Computed values

elpasolite Cs$_2$LiYCl$_6$ (space group Fm$\bar{3}$m, #225) by DFT-LDA → lowest optical phonon at the zone centre (negative if imaginary) 47.29 cm⁻¹, mean electronic relative permittivity 3.245
hcp Ta by DFT (PBE) → lowest optical phonon at the zone centre (negative if imaginary) -68.23 cm⁻¹
Cu$_2$WS$_4$, ultrathin sheet, +2% uniaxial strain in its plane, at right angles to a shortest lattice vector by PET-OMat-S (machine-learned potential) → lowest optical phonon at the zone centre (negative if imaginary) 90.10 cm⁻¹
AgV2Sb3 (space group P-4m2) by PET-OMat-S (machine-learned potential) → lowest optical phonon at the zone centre (negative if imaginary) 65.16 cm⁻¹
Mg$_3$ZnO$_4$ (space group Cmmm, #65) by DFT (PBEsol) → lowest optical phonon at the zone centre (negative if imaginary) 156.4 cm⁻¹, mean electronic relative permittivity 3.592
InAlAsSb (space group P3m1, #156), +1.5% biaxial strain in the (10-10) plane by r2SCAN+D4 → lowest optical phonon at the zone centre (negative if imaginary) 47.87 cm⁻¹
Ba2PbTiO6 (space group Fm-3m) by DFT (PBE) (remark: doubtful) → lowest optical phonon at the zone centre (negative if imaginary) -43.40 cm⁻¹
CaZrFe$_4$ (space group F$\bar{4}$3m, #216) by MACE-MPA-0 (machine-learned potential) → lowest optical phonon at the zone centre (negative if imaginary) 136.9 cm⁻¹
ScLuO$_3$ (space group R$\bar{3}$c, #167) by DFT (PBEsol) → lowest optical phonon at the zone centre (negative if imaginary) -249.9 cm⁻¹
MgAg$_2$In (space group Fm$\bar{3}$m, #225) by PET-OMat-S (machine-learned potential) → lowest optical phonon at the zone centre (negative if imaginary) 78.72 cm⁻¹
PbSi$_2$C$_3$ (space group P3m1, #156), at 3 GPa by PET-OMat-S (machine-learned potential) → lowest optical phonon at the zone centre (negative if imaginary) 101.9 cm⁻¹
alpha-quartz SiO2 (space group P3121), +1% biaxial strain in the (0001) plane by BKS (force field) → lowest optical phonon at the zone centre (negative if imaginary) 163.9 cm⁻¹
α-BeBr$_2$, +3% uniaxial strain along [001] by PBE+D3(BJ) → lowest optical phonon at the zone centre (negative if imaginary) 50.41 cm⁻¹, mean electronic relative permittivity 3.090, long-wavelength refractive index (mean over directions) 1.758
NiAg$_3$ (space group I4/mmm, #139) by MACE-MPA-0 (machine-learned potential) → lowest optical phonon at the zone centre (negative if imaginary) 100.6 cm⁻¹
CdBeSSe (space group P3m1) by RPBE (remark: doubtful) → lowest optical phonon at the zone centre (negative if imaginary) 74.57 cm⁻¹
Ge (space group P43212), +2.4% uniaxial strain along [110], other dimensions held by DFT (PBE) → lowest optical phonon at the zone centre (negative if imaginary) 50.20 cm⁻¹
HgSnSTe (space group R3m, #160) by MACE-MPA-0 (machine-learned potential) → lowest optical phonon at the zone centre (negative if imaginary) 43.63 cm⁻¹
TiTa$_2$NbO$_8$ (space group Cmmm, #65) by MACE-MPA-0 (machine-learned potential) → lowest optical phonon at the zone centre (negative if imaginary) 89.52 cm⁻¹
Li$_3$Ag$_3$SbAs (space group P3m1, #156) by MACE-MPA-0 (machine-learned potential) → lowest optical phonon at the zone centre (negative if imaginary) 31.61 cm⁻¹
WSSe, ultrathin sheet, -1.5% biaxial strain in its plane by DFT (PBEsol) → lowest optical phonon at the zone centre (negative if imaginary) 203.4 cm⁻¹
BN (space group P$\bar{6}$m2, #187) by rev-vdW-DF2 → lowest optical phonon at the zone centre (negative if imaginary) 48.89 cm⁻¹
YScInN$_3$ (space group I4mm, #107), -2% biaxial strain in the (100) plane by PET-OMAD-S (machine-learned potential) → lowest optical phonon at the zone centre (negative if imaginary) 111.2 cm⁻¹
NaHSn2O5 (space group Cm) by SevenNet-0 (machine-learned potential) → lowest optical phonon at the zone centre (negative if imaginary) 37.32 cm⁻¹
ScNbP$_2$I$_2$ (space group Pm, #6) by PBE+D3(BJ) → lowest optical phonon at the zone centre (negative if imaginary) 75.95 cm⁻¹
CdIn$_4$As$_4$O (space group R3m, #160) by MACE-MPA-0 (machine-learned potential) → lowest optical phonon at the zone centre (negative if imaginary) -45.94 cm⁻¹
chalcopyrite BeSnAs2 (space group I-42d), +0.5% uniaxial strain along [110] by DFT (PBEsol) → lowest optical phonon at the zone centre (negative if imaginary) 75.71 cm⁻¹
InGaPBi (space group Pmm2) by MACE-MPA-0 (machine-learned potential) (remark: doubtful: it relaxed to a cell whose proportions differ from the given one's by over 8%) → lowest optical phonon at the zone centre (negative if imaginary) 50.15 cm⁻¹
Ba$_2$FeNbO$_6$ (space group Pmm2, #25) by PET-OMat-S (machine-learned potential) → lowest optical phonon at the zone centre (negative if imaginary) -94.48 cm⁻¹
GeSi$_{11}$ (space group Pmm2, #25), +3% uniaxial strain along [010] by Tersoff (force field) → lowest optical phonon at the zone centre (negative if imaginary) 99.11 cm⁻¹
MgScS$_2$I (space group I$\bar{4}$m2, #119) by DFT (PBE) (remark: doubtful) → lowest optical phonon at the zone centre (negative if imaginary) 59.45 cm⁻¹
Ta$_3$Mo$_4$ (space group C2/m, #12) by PET-OMAD-S (machine-learned potential) → lowest optical phonon at the zone centre (negative if imaginary) 102.6 cm⁻¹
CuInSnO$_4$ (space group Pmc2$_1$, #26) by MACE-MPA-0 (machine-learned potential) → lowest optical phonon at the zone centre (negative if imaginary) -165.8 cm⁻¹